crystal; symmetry; system; functional; result
tetragonal PrNiGe; P4/nmm; -; DFT-PBEsol; E_f -0.71 eV atom⁻¹
tetragonal PbSnTe2(1 1 0) slab; P4/nmm; -; r²SCAN+rVV10; ionization potential 4.48 eV
monoclinic Ag2ZnTiO4; C2/m; -; G0W0 from r²SCAN; one-shot GW band gap 2.41 eV
orthorhombic NaSr2Pd2; Immm; -; DFT-r2SCAN; E_f -0.42 eV atom⁻¹
hexagonal BaHfSi3O9; P-6c2; neutral silicon vacancy defect (Vac_Si), under silicon-rich conditions; DFT-r2SCAN; formation energy 13.39 eV
rhombohedral Ba3Se2F2; R-3m; -; r²SCAN+rVV10; "theoretical density 5.01 g/cc; ΔE vs. competing phases 30 meV atom⁻¹; cohesive energy per atom 5.13 eV atom⁻¹"
cubic cesium hexabromoselenate; Fm-3m; interstitial hydrogen (H_i); r²SCAN+rVV10, against HSE06's band edges; "donor level below the CBM 0.97 eV; acceptor level of interstitial hydrogen above the valence-band maximum 1.57 eV; ionisation energy of the defect's deepest level with respect to the closer band edge 0.97 eV"
TiN: the TiN(001) surface with 1 Cl, 1 O and 1 Ti added, structure e62dea; -; -; PBEsol; energy relative to the starting structure 1.14 eV
Au on Pd(100) at −2% strain, at 285 K and 0.01 ML/s; -; -; PBE barriers and bonds in kinetic Monte Carlo; "log₁₀ of the nucleation density in islands/cm² 12.58; uncovered seed fraction at 1 ML 3.76 %"
Ni2RhPd2; I4mm; -; DFT-r2SCAN; "maximum local moment m_max 1.04 μB; magnetic polarization J 0.63 T; unsigned degree of spin polarisation at EF 67 %; energy change from FM to the most stable non-FM ordering 10 meV per magnetic atom"
tetragonal AuAlS2; I-42d; -; DFT-r2SCAN; "theoretical density 5.74 g/cc; ΔE vs. competing phases 146 meV atom⁻¹; cohesive energy per atom 3.94 eV atom⁻¹"
hexagonal PtPb(10-10) slab; -; -; RPBE; RPBE adsorption energy of H -0.43 eV